At the r²SCAN level, YMg3N3 [P63/mmc] shows a cell volume per atom of 13 Å^3/atom. According to r²SCAN, Ti₈MnCu₇ [P4mm, tetragonal] has a rigidity modulus of 54 GPa and a Young's modulus (Y) of 143 GPa. According to r2SCAN+rVV10, Y2Sc2ZrP3 [C2221] has a magnetization M of 0.0 μB/atom. According to r²SCAN, Ta₈Mn₇In₅ [Pmmm, orthorhombic] has a cell volume per atom of 17 Å^3/atom. At the r²SCAN level, Th₃SeS₂ [P-3m1, trigonal] shows an E_f of -1.9 eV/atom. According to r2SCAN+DMFT at 600 K with a fixed double counting, Nb₄Mn₈Sn₃Ge [Pm-3m, cubic] (double counting: fixed, bands: r2scan, kelvin: 600) has a proportion of states on the magnetic ions at the poorer edge of the DMFT band gap, defined as 0 if the gap is absent or set by a broad band of 0.00 %. According to r²SCAN, indium bismuthide [F-43m, cubic] has a magnetization M of 0.0 μB/atom. At the r²SCAN level, BaP₃ [C2/m, monoclinic] shows a cell volume per atom of 27 Å^3/atom.